Crystal & Method & Remark & Shortest distance to an Co atom at the transition state of the lowest-barrier hop [Å] & Transition-state height above the clean surface's topmost atom, for the lowest-barrier hop [Å] & QTAIM (Bader) charge at the saddle point of the lowest-barrier hop [e] & Adatom local spin magnetic moment, magnitude, by Hirshfeld analysis at the saddle of the minimum-barrier hop [μB] \\
\hline
Co adatom (single) on Co(0001), top layer Co_3Ru in composition & RPBE & the added element's arrangement is assumed & 2.22 & 1.78 & 0.15 & 2.20 \\